First-principles data

Formula & Space group & System & Method & Remark & Result \\
\hline
Hf adatom on free-standing graphene with a 21.8° tilt grain boundary of pentagon-heptagon pairs & - & - & rev-vdW-DF2 on r2SCAN+rVV10 geometries & the same calculation in r2SCAN+rVV10 missed its lab check & Eb at the lowest-energy site, relative to the free atom (positive = bound) 2.59 eV; transition-state energy relative to the isolated atom, for passage through the sheet 1.65 eV; energy relative to an adatom on the pristine sheet at its deepest site -0.97 eV; energy relative to an adatom on the pristine sheet at the transition state for passing through 3.27 eV \\
one Mo atom on free-standing monolayer 1H-MoS2 with a vacancy of one Mo and three of its S neighbours (cut from the upper face) & - & - & RPBE on r2SCAN+rVV10 geometries & the same calculation in r2SCAN+rVV10 missed its lab check & Eb at the lowest-energy site, relative to the free atom (positive = bound) 6.77 eV; energy relative to an adatom on the pristine sheet at its deepest site -5.95 eV \\
single Ta adatom on a free-standing pristine GaSe monolayer & - & - & r2SCAN+rVV10 & this method missed its lab check; a lower state that displaces an atom of the sheet isn't counted & Eb at the lowest-energy site, relative to the free atom (positive = bound) 4.55 eV; energy at the most stable site relative to bulk Ta 3.76 eV \\
one K atom on free-standing monolayer 1H-MoTe2 with one Te vacancy in the upper face & - & - & HSE06+rVV10 on r2SCAN+rVV10 geometries & the same calculation in r2SCAN+rVV10 missed its lab check & Eb at the lowest-energy site, relative to the free atom (positive = bound) 2.85 eV; transition-state energy relative to the isolated atom, for passage through the sheet 2.42 eV; energy relative to an adatom on the pristine sheet at its deepest site -1.29 eV; energy relative to an adatom on the pristine sheet at the transition state for passing through 3.98 eV \\
one Mg atom on free-standing graphene bearing a double vacancy with 4 rim substitutions alternating between N and O & - & - & HSE06+rVV10 on r2SCAN+rVV10 geometries & the same calculation in r2SCAN+rVV10 missed its lab check & Eb at the lowest-energy site, relative to the free atom (positive = bound) 3.32 eV; energy relative to an adatom on the pristine sheet at its deepest site -3.15 eV \\
isolated Ir atom on substrate-free 1H-MoS₂ single layer with a same-side S vacancy pair on nearest-neighbour sites of the upper face & - & - & RPBE on r2SCAN+rVV10 geometries & the same calculation in r2SCAN+rVV10 missed its lab check & Eb at the lowest-energy site, relative to the free atom (positive = bound) 4.71 eV; energy relative to an adatom on the pristine sheet at its deepest site -2.27 eV \\
Cu adatom on free-standing graphene with a 21.8° tilt grain boundary of pentagon-heptagon pairs & - & - & RPBE on r2SCAN+rVV10 geometries & the same calculation in r2SCAN+rVV10 missed its lab check & Eb at the lowest-energy site, relative to the free atom (positive = bound) 0.22 eV; transition-state energy relative to the isolated atom, for passage through the sheet 4.94 eV; energy relative to an adatom on the pristine sheet at its deepest site -0.32 eV; energy relative to an adatom on the pristine sheet at the transition state for passing through 4.84 eV \\
Cu & Fm3̄m & pair of substitutional F and P atoms on the Cu sublattice, 108-site supercell & RPBE on rescaled r2SCAN geometries & the same calculation in r2SCAN missed its lab check on indium's pairs in Cu and Ag; the two sharing one site, which wasn't tried, may be lower & binding energy of the lowest-energy configuration found (positive = attractive) 0.248 eV \\
K single atom on a free-standing 1H-WS₂ monolayer with a single O-for-S substitution in the top S layer & - & - & HSE06+rVV10 on r2SCAN+rVV10 geometries & the same calculation in r2SCAN+rVV10 missed its lab check & Eb at the lowest-energy site, relative to the free atom (positive = bound) 1.83 eV; transition-state energy relative to the isolated atom, for passage through the sheet 8.97 eV; energy relative to an adatom on the pristine sheet at its deepest site -0.43 eV; energy relative to an adatom on the pristine sheet at the transition state for passing through 10.38 eV \\
one W atom on free-standing monolayer h-BN with a single B vacancy & - & - & r2SCAN+rVV10 & this method missed its lab check & Eb at the lowest-energy site, relative to the free atom (positive = bound) 10.47 eV; transition-state energy relative to the isolated atom, for passage through the sheet -8.99 eV; energy at the most stable site relative to bulk W -2.11 eV; transition-state energy for passing through the sheet, relative to bulk W -0.63 eV; energy relative to an adatom on the pristine sheet at its deepest site -10.13 eV; energy relative to an adatom on the pristine sheet at the transition state for passing through -8.65 eV \\
Al & Fm-3m & H-H pair (interstitial H), 108-site supercell, 1.99 Å apart, sharing 2 host neighbours, each H beside 4 Al & DFT-r2SCAN & not checked against measurements & binding energy Eb (positive values indicate an attractive interaction) 0.091 eV \\
one Co atom on a free-standing pristine HfSe₂ monolayer with the octahedral 1T structure & - & - & HSE06+rVV10 on r2SCAN+rVV10 geometries & the same calculation in r2SCAN+rVV10 missed its lab check & Eb at the lowest-energy site, relative to the free atom (positive = bound) 2.62 eV; transition-state energy relative to the isolated atom, for passage through the sheet -0.63 eV \\
free-standing defect-free H-phase MoS₂ monolayer with one Ti adatom, at 2% biaxial tensile strain & - & - & HSE06+rVV10 on r2SCAN+rVV10 geometries & the same calculation in r2SCAN+rVV10 missed its lab check & Eb at the lowest-energy site, relative to the free atom (positive = bound) 2.55 eV; transition-state energy relative to the isolated atom, for passage through the sheet -1.59 eV \\
one Y atom on a freestanding ML h-BN membrane with a single N-site vacancy (V_N) & - & - & RPBE on r2SCAN+rVV10 geometries & the same calculation in r2SCAN+rVV10 missed its lab check & Eb at the lowest-energy site, relative to the free atom (positive = bound) 1.83 eV; energy relative to an adatom on the pristine sheet at its deepest site -1.88 eV \\
one Cu atom on free-standing pristine monolayer 1H-MoS2, at 2% biaxial tension & - & - & rev-vdW-DF2 on r2SCAN+rVV10 geometries & the same calculation in r2SCAN+rVV10 missed its lab check & Eb at the lowest-energy site, relative to the free atom (positive = bound) 1.42 eV; transition-state energy relative to the isolated atom, for passage through the sheet 1.84 eV \\
single Cu atom on free-standing ML 1H-WSe₂ with a pair of nearest-neighbour vacant Se columns & - & - & rev-vdW-DF2 on r2SCAN+rVV10 geometries & the same calculation in r2SCAN+rVV10 missed its lab check & Eb at the lowest-energy site, relative to the free atom (positive = bound) 2.96 eV; transition-state energy relative to the isolated atom, for passage through the sheet -1.60 eV; energy relative to an adatom on the pristine sheet at its deepest site -1.97 eV; energy relative to an adatom on the pristine sheet at the transition state for passing through -0.61 eV \\
one Li atom on free-standing graphene with a single C vacancy whose 3 rim atoms are replaced by N & - & - & rev-vdW-DF2 on r2SCAN+rVV10 geometries & the same calculation in r2SCAN+rVV10 missed its lab check & Eb at the lowest-energy site, relative to the free atom (positive = bound) 4.73 eV; transition-state energy relative to the isolated atom, for passage through the sheet -3.57 eV; energy relative to an adatom on the pristine sheet at its deepest site -3.42 eV; energy relative to an adatom on the pristine sheet at the transition state for passing through -2.26 eV \\
single Mg atom on free-standing ML 1H-MoSe₂ with a pair of nearest-neighbour vacant Se columns & - & - & HSE06+rVV10 on r2SCAN+rVV10 geometries & the same calculation in r2SCAN+rVV10 missed its lab check & Eb at the lowest-energy site, relative to the free atom (positive = bound) 2.44 eV; transition-state energy relative to the isolated atom, for passage through the sheet -2.12 eV; energy relative to an adatom on the pristine sheet at its deepest site -2.05 eV; energy relative to an adatom on the pristine sheet at the transition state for passing through -1.73 eV \\
single Na atom on free-standing graphene with a double vacancy in its 555-777 reconstruction & - & - & RPBE on r2SCAN+rVV10 geometries & the same calculation in r2SCAN+rVV10 missed its lab check & Eb at the lowest-energy site, relative to the free atom (positive = bound) 1.64 eV; transition-state energy relative to the isolated atom, for passage through the sheet 7.90 eV; energy relative to an adatom on the pristine sheet at its deepest site -1.20 eV; energy relative to an adatom on the pristine sheet at the transition state for passing through 8.34 eV \\
one Mn atom on free-standing monolayer 1H-MoSe2 with O in place of one Se of the upper face & - & - & rev-vdW-DF2 on r2SCAN+rVV10 geometries & the same calculation in r2SCAN+rVV10 missed its lab check & Eb at the lowest-energy site, relative to the free atom (positive = bound) 1.26 eV; transition-state energy relative to the isolated atom, for passage through the sheet 0.27 eV; energy relative to an adatom on the pristine sheet at its deepest site -0.64 eV; energy relative to an adatom on the pristine sheet at the transition state for passing through 0.88 eV \\
one Ti atom on free-standing monolayer 1H-WSe2 with one W vacancy & - & - & rev-vdW-DF2 on r2SCAN+rVV10 geometries & the same calculation in r2SCAN+rVV10 missed its lab check & Eb at the lowest-energy site, relative to the free atom (positive = bound) 11.25 eV; energy relative to an adatom on the pristine sheet at its deepest site -9.50 eV \\
one Sn atom on suspended single-layer h-BN with a 21.8° tilt GB made of 5-7 rings, N-N bonded & - & - & rev-vdW-DF2 on r2SCAN+rVV10 geometries & the same calculation in r2SCAN+rVV10 missed its lab check & Eb at the lowest-energy site, relative to the free atom (positive = bound) 1.96 eV; transition-state energy relative to the isolated atom, for passage through the sheet 2.10 eV; energy relative to an adatom on the pristine sheet at its deepest site -1.44 eV; energy relative to an adatom on the pristine sheet at the transition state for passing through 2.62 eV \\
single Bi adatom on a free-standing pristine GaSe monolayer & - & - & RPBE on r2SCAN+rVV10 geometries & the same calculation in r2SCAN+rVV10 missed its lab check & Eb at the lowest-energy site, relative to the free atom (positive = bound) -0.08 eV; transition-state energy relative to the isolated atom, for passage through the sheet 2.70 eV \\
one Zr atom on a freestanding ML h-BN membrane with a single N-site vacancy (V_N) & - & - & rev-vdW-DF2 on r2SCAN+rVV10 geometries & the same calculation in r2SCAN+rVV10 missed its lab check; a lower state that displaces an atom of the sheet isn't counted & Eb at the lowest-energy site, relative to the free atom (positive = bound) 4.04 eV; energy relative to an adatom on the pristine sheet at its deepest site -2.95 eV \\
one Ta adatom on free-standing monolayer 1H-MoS₂ with three vacant S columns around one ring & - & - & r2SCAN+rVV10 & this method missed its lab check & Eb at the lowest-energy site, relative to the free atom (positive = bound) 8.22 eV; transition-state energy relative to the isolated atom, for passage through the sheet -5.92 eV; energy at the most stable site relative to bulk Ta 0.09 eV; transition-state energy for passing through the sheet, relative to bulk Ta 2.38 eV; energy relative to an adatom on the pristine sheet at its deepest site -5.10 eV; energy relative to an adatom on the pristine sheet at the transition state for passing through -2.80 eV \\
one Mg atom on a freestanding ML h-BN membrane with a single N-site vacancy (V_N) & - & - & r2SCAN+rVV10 & this method missed its lab check & Eb at the lowest-energy site, relative to the free atom (positive = bound) 0.66 eV; transition-state energy relative to the isolated atom, for passage through the sheet 2.43 eV; energy at the most stable site relative to bulk Mg 1.16 eV; transition-state energy for passing through the sheet, relative to bulk Mg 4.24 eV; energy relative to an adatom on the pristine sheet at its deepest site -0.52 eV; energy relative to an adatom on the pristine sheet at the transition state for passing through 2.57 eV \\
single Mn atom on freestanding 1T-TiS₂ monolayer with one S vacancy in the top S layer & - & - & rev-vdW-DF2 on r2SCAN+rVV10 geometries & the same calculation in r2SCAN+rVV10 missed its lab check; a site away from the opening is lower & Eb at the lowest-energy site, relative to the free atom (positive = bound) 3.30 eV; energy relative to an adatom on the pristine sheet at its deepest site 0.18 eV \\
Sb single atom + V_Te(top) in free-standing 1H-MoTe₂ monolayer & - & - & r2SCAN+rVV10 & this method missed its lab check & Eb at the lowest-energy site, relative to the free atom (positive = bound) 4.06 eV; transition-state energy relative to the isolated atom, for passage through the sheet 1.50 eV; energy at the most stable site relative to bulk Sb -1.27 eV; transition-state energy for passing through the sheet, relative to bulk Sb 4.29 eV; energy relative to an adatom on the pristine sheet at its deepest site -3.66 eV; energy relative to an adatom on the pristine sheet at the transition state for passing through 1.91 eV \\
one Ag atom on free-standing monolayer 1H-MoS2 with two S vacancies, one in each face and as close as they can be, at 4% biaxial tension & - & - & rev-vdW-DF2 on r2SCAN+rVV10 geometries & the same calculation in r2SCAN+rVV10 missed its lab check & Eb at the lowest-energy site, relative to the free atom (positive = bound) 2.56 eV; transition-state energy relative to the isolated atom, for passage through the sheet -0.65 eV; energy relative to an adatom on the pristine sheet at its deepest site -1.83 eV; energy relative to an adatom on the pristine sheet at the transition state for passing through 0.08 eV \\
W/InSe monolayer with one upper-face Se monovacancy (one W atom, no substrate) & - & - & r2SCAN+rVV10 & this method missed its lab check & Eb at the lowest-energy site, relative to the free atom (positive = bound) 5.64 eV; energy at the most stable site relative to bulk W 2.72 eV; energy relative to an adatom on the pristine sheet at its deepest site -4.42 eV \\
single Sc adatom on a free-standing pristine GaS monolayer & - & - & r2SCAN+rVV10 & this method missed its lab check; a lower state that displaces an atom of the sheet isn't counted & Eb at the lowest-energy site, relative to the free atom (positive = bound) 2.57 eV; energy at the most stable site relative to bulk Sc 1.63 eV \\
single Cs atom on free-standing graphene with a 3-atom vacancy cluster (trivacancy) & - & - & r2SCAN+rVV10 & this method missed its lab check & Eb at the lowest-energy site, relative to the free atom (positive = bound) 3.03 eV; transition-state energy relative to the isolated atom, for passage through the sheet 2.90 eV; energy at the most stable site relative to bulk Cs -2.25 eV; transition-state energy for passing through the sheet, relative to bulk Cs 3.68 eV; energy relative to an adatom on the pristine sheet at its deepest site -1.28 eV; energy relative to an adatom on the pristine sheet at the transition state for passing through 4.65 eV \\